| formula | space group | theory | volume [Å^3/atom] |
|---|---|---|---|
| Mg₉In | P6̄m2 | DFT-r2SCAN | 22.8 |